Simulation summary

Mg5SrN2Sb2 (I4/mmm, #139) by PET-OMat-S+D3(BJ) (machine-learned potential) => formation energy -0.71 eV/atom
A-lanthana, ε_[1-100] = +0.75%, uniaxial by r2SCAN0 => calculated smallest direct gap 6.494 eV, energy relative to the unstrained cell 0.258 meV/atom, uniaxial stress, positive in tension 0.856 GPa [lab value: La2O3 (C-form, Ia-3): optical gap = 5.6 eV (film, onset of strong absorption, UV absorption edge)]
B7P2Bi3Sb2 (R3m, #160) by SevenNet-l3i5 (machine-learned potential) (remark: without LO-TO splitting) => highest zone-center phonon 731 cm-1
BiSr2SbO6 (R-3, #148) by RPA@r2SCAN => formation energy -2.25 eV/atom
PtTiSi (F-43m, #216) by r2SCAN meta-GGA => formation energy -1.06 eV/atom
Hf2NbV5S12 (P1), +2.4% biaxial strain in the (001) plane by HSE06 hybrid DFT => volume 20.5 Å³/atom
Al3GaAs3Sb (Cm, #8), -1% biaxial strain parallel to (100) by GFN1-xTB (tight binding) (remark: without LO-TO splitting) => highest zone-center phonon 366 cm-1
Al6CuRu (Fm-3m, #225) by TM => volume 14.1 Å³/atom